Calculated properties

r²SCAN+rVV10 predicts that C₁₉H₁₃ClO in Pc, monoclinic has an energy above hull of 203 meV/atom, a cohesive energy of 5.36 eV/atom and a density of 1.41 g/cm³.